[DFT-PBE] Nb4C2PS [P-6m2] (remark: without LO-TO splitting): highest zone-center phonon frequency = 615 cm⁻¹
[PET-OMat-S (machine-learned potential)] PdNiSi2 [P21] (remark: without LO-TO splitting): highest zone-center phonon frequency = 328 cm⁻¹
[PET-OMat-S (machine-learned potential)] FeCo2Pd [P4mm] (remark: without LO-TO splitting): highest zone-center phonon frequency = 245 cm⁻¹
[PET-OMat-S (machine-learned potential)] NbW3 [Cmmm] (remark: without LO-TO splitting): highest zone-center phonon frequency = 225 cm⁻¹
[PET-OMat-S (machine-learned potential)] Ti2Pt2GeSi [R3m] (remark: without LO-TO splitting): highest zone-center phonon frequency = 331 cm⁻¹
[DFT-PBEsol] Pb6S5Se [P-3m1] (remark: without LO-TO splitting): highest zone-center phonon frequency = 231 cm⁻¹
[MACE-MPA-0 (machine-learned potential)] CoAl2 [P2/m] (remark: without LO-TO splitting): highest zone-center phonon frequency = 405 cm⁻¹
[MACE-MPA-0 (machine-learned potential)] ordered GaP0.4As0.6 [Imm2] (remark: without LO-TO splitting): highest zone-center phonon frequency = 342 cm⁻¹
[DFT-PBE] LiAlS2 [R3m] (remark: without LO-TO splitting): highest zone-center phonon frequency = 558 cm⁻¹
[PET-MAD-S 1.6+D3(BJ) (machine-learned potential)] InGa2Al2As5 [Cm] (remark: without LO-TO splitting): highest zone-center phonon frequency = 366 cm⁻¹
[PET-OMat-S (machine-learned potential)] RhCo [P-6m2] (remark: without LO-TO splitting): highest zone-center phonon frequency = 256 cm⁻¹
[MACE-MPA-0 (machine-learned potential)] VW2Si6 [Immm] (remark: without LO-TO splitting): highest zone-center phonon frequency = 391 cm⁻¹
[PBE+D3(BJ)] ordered W0.5Mo0.5O2 [Cm] (remark: without LO-TO splitting): highest zone-center phonon frequency = 710 cm⁻¹
[PET-MAD-S 1.6+D3(BJ) (machine-learned potential)] MgZn4S4Se [R3m] (remark: without LO-TO splitting): highest zone-center phonon frequency = 403 cm⁻¹
[DFT-PBEsol] In2AlPSb2 [Cm] (remark: without LO-TO splitting): highest zone-center phonon frequency = 406 cm⁻¹
[DFT-PBE] Nb3CN2 [P-6m2] (remark: without LO-TO splitting): highest zone-center phonon frequency = 654 cm⁻¹
[DFT-PBEsol] MgCd3ZnTe5 [R3m] (remark: without LO-TO splitting): highest zone-center phonon frequency = 268 cm⁻¹
[DFT-PBE] In3Ga2P4As [R3m] (remark: without LO-TO splitting): highest zone-center phonon frequency = 351 cm⁻¹
[PET-OMat-S (machine-learned potential)] WMoGe2Si2 [Amm2] (remark: without LO-TO splitting): highest zone-center phonon frequency = 352 cm⁻¹
[PET-OMAD-S (machine-learned potential)] HfTa2C3 [I4/mmm] (remark: without LO-TO splitting): highest zone-center phonon frequency = 662 cm⁻¹
[SevenNet-0+D3(BJ) (machine-learned potential)] LaBiO2I2 [P4mm] (remark: without LO-TO splitting): highest zone-center phonon frequency = 422 cm⁻¹
[DFT-PBE] TiCrC2 [R-3m] (remark: doubtful; without LO-TO splitting): highest zone-center phonon frequency = 716 cm⁻¹
[DFT-PBEsol] In5PAs3Sb [R3m] (remark: without LO-TO splitting): highest zone-center phonon frequency = 299 cm⁻¹
[Stillinger-Weber (force field)] Zn5Se4Te [R3m] (remark: without LO-TO splitting): highest zone-center phonon frequency = 329 cm⁻¹
[PET-MAD-S 1.6 (machine-learned potential)] Zn2Al3 [Immm] (remark: without LO-TO splitting): highest zone-center phonon frequency = 293 cm⁻¹
[DFT-PBEsol] Pt2SSeTe2 [P3m1] (remark: without LO-TO splitting): highest zone-center phonon frequency = 264 cm⁻¹
[MACE-MPA-0 (machine-learned potential)] Ni3AgZn4 [Cmmm] (remark: without LO-TO splitting): highest zone-center phonon frequency = 213 cm⁻¹
[SevenNet-l3i5+D3(BJ) (machine-learned potential)] In3Ga3S2Se4 [Cm] (remark: without LO-TO splitting): highest zone-center phonon frequency = 289 cm⁻¹
[PET-OMat-S (machine-learned potential)] Ni3P2Cl2 [C2/m] (remark: without LO-TO splitting): highest zone-center phonon frequency = 370 cm⁻¹
[DFT-PBE] ZnSnO3 [C2/m] (remark: without LO-TO splitting): highest zone-center phonon frequency = 641 cm⁻¹
[rev-vdW-DF2] ZrSnS4 [P2/m] (remark: without LO-TO splitting): highest zone-center phonon frequency = 320 cm⁻¹
[optB88-vdW] GaAlBi2 [P3m1] (remark: without LO-TO splitting): highest zone-center phonon frequency = 272 cm⁻¹